Formula & Space group & Case & Theory & Theoretical band gap [eV] \\
\hline
K4Li2AlGaP4 & I222, #23 & +0.75% (001) biaxial strain & hybrid DFT (HSE06) & 2.4 \\
tantalum niobium silicide (TaNb2Si6) & I2_12_12_1, #24 & I212121 configuration, 33% heteroatomic pairs & MVS & 0.0 \\